Simulation summary

| Compound | Space group | Case | Functional | Remark | Formation energy [eV] |
|---|---|---|---|---|---|
| cubic Pb₆YSr | #225 | neutral Sr-site vacancy (V_Sr), 32-atom cell, chemical potentials of the pure elements | r2SCAN | - | 1.96 |
| tetragonal Pt₃V₂ | #139 | neutral C interstitial defect (Cᵢ), 25-atom supercell, Pt-rich conditions | r2SCAN | - | 0.77 |
| rhombohedral RhNb₄ | #166 | neutral Nb-site vacancy (V_Nb) (next to 5 Nb and 3 Rh), 35-atom supercell, Nb-rich conditions | N12 | doubtful: it includes the strain energy of another functional's geometry | 2.72 |
| tetragonal Zn₂CdSe₃ | #119 | neutral Se-site vacancy (V_Se) (next to 2 Cd and 2 Zn), 30-atom cell, chemical potentials of the pure elements | r2SCAN | - | 2.89 |
| tetragonal InLa₂Ca | #123 | neutral La antisite on the In site (La_In), 32-atom cell, chemical potentials of the pure elements | PBEsol | - | 1.91 |
| cubic Cu₅Pd₅B₂ | #216 | neutral Pd-site vacancy (V_Pd) (14-fold site), 24-atom cell, chemical potentials of the pure elements | BEEF-vdW | doubtful: it includes the strain energy of another functional's geometry | 1.75 |
| orthorhombic GeSi₇ | #31 | neutral Si-site vacancy (V_Si) (site 6 of 7), 32-atom supercell, Si-rich conditions | r2SCAN | doubtful | 3.75 |
| rhombohedral InCuTe₂ | #160 | neutral In antisite on the Cu site (In_Cu), 28-atom cell, chemical potentials of the pure elements | r2SCAN | - | 0.88 |
| tetragonal CuPdSc₂ | #123 | neutral Sc antisite on the Cu site (Sc_Cu), 32-atom cell, chemical potentials of the pure elements | r²SCAN+SOC | - | 1.61 |
| trigonal Ga₄In₂P₃Sb₃ | #156 | neutral P-site vacancy (V_P) (next to 1 Ga and 3 In), 48-atom cell, chemical potentials of the pure elements | MS-B86bl | doubtful: it includes the strain energy of another functional's geometry | 2.27 |
| tetragonal ZnCdLa₂As₂O₂ | #115 | neutral As antisite on the Zn site (As_Zn), 32-atom cell, chemical potentials of the pure elements | HSE06 | doubtful: it includes the strain energy of another functional's geometry | 2.80 |
| tetragonal Al₂Ni₉Ge | #123 | neutral Al antisite on the Ni site (Al_Ni) (site 2 of 4), 48-atom cell, chemical potentials of the pure elements | PET-OMat-S (machine-learned potential) | - | -0.87 |